{"formula": "orthorhombic W₄AlGa", "sg": "No. 65", "xc": "RPA@r²SCAN", "energy of mixing from W2Al and W2Ga in the I4/mmm structure [meV/atom]": 3.212}